Computed values

At the r²SCAN-D4//ωB97X-D3(BJ) level, the gas-phase EI fragmentation pathway InBr3(CO) + e⁻ → InBr2(CO) + Br⁺ + 2e⁻ (remark: not checked against measurements) shows a thermochemical threshold E_th(0 K) of 15.08 eV.
At the B2GP-PLYP-D3(BJ)//ωB97X-D3(BJ) level, the gas-phase dissociative ionization e⁻ + GeH2(NMe2)2 → GeH(NMe2)2⁺ + H + 2 e⁻ (remark: not checked against measurements) shows a thermochemical threshold E_th(0 K) of 9.09 eV.